Within GGA-PBEsol, Mn3Sn2S2 (space group R-3m) is found to have an a-axis length of 5.330 Å, a unit cell dimension c of 13.49 Å, a density ρ of 7.000 g/cm³ and a ⟨d_NN⟩ of 2.343 Å.

Within HSE12s, Li10SnP2S12 (space group P42mc) is found to have an average electron effective mass of 0.44 m0.